DFT results

PBE0 run on Y3GaO6 in R3, No. 146 (remark: doubtful: it includes the strain energy of another functional's geometry) finished: formation energy referenced to the R-3c phases of Y2O3 and Ga2O3 = 57.88 meV/atom